Calculated properties

We ran r²SCAN+SOC on LaSc3 (P-6m2) and found that its average volume per atom is 27.7 Å³/atom.
When ScB3As4 (P-4m2) is calculated with r2SCAN meta-GGA, the average volume per atom is 16.3 Å³/atom.